Computed values

* In3AlAs4 in #215: DFT-r2SCAN temperature derivative of the energy gap at 300 K -0.32 meV/K, ΔEg(ZPR) -55 meV, total bandgap shift (zero-point + thermal) at 300 K -120 meV, ΔEg (0 K → 300 K) -65 meV, average ion-clamped dielectric constant 11.00
* MgZn3O4 in Cm: DFT-r2SCAN thermal-expansion term (dE_g/dT)_TE at 300 K -0.02 meV/K, thermal-expansion term of the zero-point band-gap renormalisation -16 meV, thermal expansion contribution to the band gap renormalization at 300 K (including zero-point expansion) -17 meV
* rhombohedral B4C in #166: DFT-r2SCAN constant-volume temperature coefficient of the bandgap at 300 K -0.17 meV/K, fixed-lattice el-ph contribution to ΔEg(ZPR) -249 meV, electron-phonon renormalization of the band gap at 300 K (fixed lattice) -267 meV
* bütschliite K2Ca(CO3)2: DFT-r2SCAN constant-volume temperature coefficient of the bandgap at 300 K -0.98 meV/K, fixed-lattice el-ph contribution to ΔEg(ZPR) -702 meV, electron-phonon renormalization of the band gap at 300 K (fixed lattice) -860 meV
* chalcopyrite CuGaS2 in I-42d: DFT-r2SCAN temperature derivative of the energy gap at 300 K -0.32 meV/K, ΔEg(ZPR) -97 meV, total bandgap shift (zero-point + thermal) at 300 K -149 meV, ΔEg (0 K → 300 K) -52 meV, average ion-clamped dielectric constant 7.40 [experimental value: electronic permittivity = 6.15 (chalcopyrite)]
* ZnTiO3 in #36: DFT-r2SCAN temperature derivative of the energy gap at 300 K -0.88 meV/K, ΔEg(ZPR) -619 meV, total bandgap shift (zero-point + thermal) at 300 K -772 meV, ΔEg (0 K → 300 K) -153 meV, average ion-clamped dielectric constant 5.50
* monoclinic Y2O3: DFT-r2SCAN constant-volume temperature coefficient of the bandgap at 300 K -0.69 meV/K, fixed-lattice el-ph contribution to ΔEg(ZPR) -530 meV, electron-phonon renormalization of the band gap at 300 K (fixed lattice) -630 meV
* rock-salt ZnO in #225: DFT-r2SCAN temperature derivative of the energy gap at 300 K -0.63 meV/K, ΔEg(ZPR) -339 meV, total bandgap shift (zero-point + thermal) at 300 K -436 meV, ΔEg (0 K → 300 K) -97 meV, average ion-clamped dielectric constant 4.80 [experimental value: ZnO (wurtzite, P63mc): electronic permittivity = 3.75]
* NaCl-type MgSe: DFT-r2SCAN constant-volume temperature coefficient of the bandgap at 300 K -0.36 meV/K, fixed-lattice el-ph contribution to ΔEg(ZPR) -135 meV, electron-phonon renormalization of the band gap at 300 K (fixed lattice) -197 meV
* CdZn3Se4 in #215: DFT-r2SCAN constant-volume temperature coefficient of the bandgap at 300 K -0.30 meV/K, fixed-lattice el-ph contribution to ΔEg(ZPR) -57 meV, electron-phonon renormalization of the band gap at 300 K (fixed lattice) -123 meV
* GaAlO3 in #155: DFT-r2SCAN thermal-expansion term (dE_g/dT)_TE at 300 K -0.25 meV/K, thermal-expansion term of the zero-point band-gap renormalisation -111 meV, thermal expansion contribution to the band gap renormalization at 300 K (including zero-point expansion) -148 meV
* MgCdO2 in R-3m: DFT-r2SCAN temperature derivative of the energy gap at 300 K -0.67 meV/K, ΔEg(ZPR) -405 meV, total bandgap shift (zero-point + thermal) at 300 K -504 meV, ΔEg (0 K → 300 K) -99 meV, average ion-clamped dielectric constant 4.20
* Zr3GeO8 in #121: DFT-r2SCAN constant-volume temperature coefficient of the bandgap at 300 K -0.73 meV/K, fixed-lattice el-ph contribution to ΔEg(ZPR) -512 meV, electron-phonon renormalization of the band gap at 300 K (fixed lattice) -624 meV
* MgAl2GeN4 in I-42m: DFT-r2SCAN temperature derivative of the energy gap at 300 K -0.60 meV/K, ΔEg(ZPR) -430 meV, total bandgap shift (zero-point + thermal) at 300 K -517 meV, ΔEg (0 K → 300 K) -87 meV, average ion-clamped dielectric constant 4.50
* CoAs2 in #14: DFT-r2SCAN (remark: By 300 K the gap moves by over half of itself, which is too much for a theory of second order) temperature derivative of the energy gap at 300 K -0.34 meV/K, ΔEg(ZPR) -63 meV, total bandgap shift (zero-point + thermal) at 300 K -129 meV, ΔEg (0 K → 300 K) -66 meV, average ion-clamped dielectric constant 27.40
* MgSb2O4 in #135: DFT-r2SCAN thermal-expansion term (dE_g/dT)_TE at 300 K 0.06 meV/K, thermal-expansion term of the zero-point band-gap renormalisation 23 meV, thermal expansion contribution to the band gap renormalization at 300 K (including zero-point expansion) 32 meV
* FeSi-type RuSi: DFT-r2SCAN thermal-expansion term (dE_g/dT)_TE at 300 K -0.01 meV/K, thermal-expansion term of the zero-point band-gap renormalisation -2 meV, thermal expansion contribution to the band gap renormalization at 300 K (including zero-point expansion) -4 meV
* BaP4Te2 in Pnma: DFT-r2SCAN thermal-expansion term (dE_g/dT)_TE at 300 K 0.25 meV/K, thermal-expansion term of the zero-point band-gap renormalisation 13 meV, thermal expansion contribution to the band gap renormalization at 300 K (including zero-point expansion) 80 meV
* corundum-type Mg4Ta2O9 in P-3c1: DFT-r2SCAN constant-volume temperature coefficient of the bandgap at 300 K -0.81 meV/K, fixed-lattice el-ph contribution to ΔEg(ZPR) -701 meV, electron-phonon renormalization of the band gap at 300 K (fixed lattice) -816 meV
* Zn4Te3Se in #215: DFT-r2SCAN constant-volume temperature coefficient of the bandgap at 300 K -0.30 meV/K, fixed-lattice el-ph contribution to ΔEg(ZPR) -43 meV, electron-phonon renormalization of the band gap at 300 K (fixed lattice) -112 meV
* Sb2AsS2 in #12: DFT-r2SCAN constant-volume temperature coefficient of the bandgap at 300 K -0.33 meV/K, fixed-lattice el-ph contribution to ΔEg(ZPR) -54 meV, electron-phonon renormalization of the band gap at 300 K (fixed lattice) -127 meV
* ScGa7N8 in #8: DFT-r2SCAN temperature derivative of the energy gap at 300 K -0.44 meV/K, ΔEg(ZPR) -264 meV, total bandgap shift (zero-point + thermal) at 300 K -334 meV, ΔEg (0 K → 300 K) -70 meV, average ion-clamped dielectric constant 5.60
* θ-Al2O3: DFT-r2SCAN temperature derivative of the energy gap at 300 K -0.68 meV/K, ΔEg(ZPR) -782 meV, total bandgap shift (zero-point + thermal) at 300 K -869 meV, ΔEg (0 K → 300 K) -87 meV, average ion-clamped dielectric constant 3.00 [experimental value: Al2O3 (phase not stated): electronic permittivity = 3.1 (from n squared)]
* beta-Ca2SiO4 in P21/c: DFT-r2SCAN constant-volume temperature coefficient of the bandgap at 300 K -1.34 meV/K, fixed-lattice el-ph contribution to ΔEg(ZPR) -823 meV, electron-phonon renormalization of the band gap at 300 K (fixed lattice) -1049 meV